First-principles data

With LAK, we obtain for InGa₃As₂Sb₂ in R3m (remark: doubtful: it includes the strain energy of another functional's geometry) a heat of formation of -0.29 eV/atom.

With PBEsol, we obtain for In3AlNAs3 in Cm a heat of formation of -0.10 eV/atom.